RbCu2VS4 (Ama2)
functional: r²SCAN+rVV10
field gradient Vzz at Cu: -1.89 10²¹ V/m²
asymmetry η of the gradient at Cu: 0.19
quadrupole resonance frequency of ⁶³Cu: 5.07 MHz
quadrupole coupling of ⁶³Cu: 10.08 MHz